DFT results

formula & system & method & remark & molecular adsorption energy (negative if bound) [eV] \\
\hline
AlN(0001), with NH2 on three in four of the top Al atoms and NH3 on the rest, carrying the product of Ru(chd)(CO)3 → Ru(chd)(CO)2* + CO & H2 adsorbed, supercell area of 1.00 nm² & optB88-vdW//r²SCAN+rVV10 & not checked against measurements; the polar slab has an unscreened field & -0.37 \\
aminated m-HfO2(001) with 3.8 bridging NH2/nm² and 3.8 bridging OH/nm² & HfCl4 adsorbed on a full inhibitor layer of aniline (bound by aniline + NH2* → C6H6N* + NH3; 3.8 per nm²), less one molecule per cell,, supercell area of 1.06 nm² & rev-vdW-DF2//r²SCAN+rVV10 & not checked against measurements; the slab has a lower form & -1.48 \\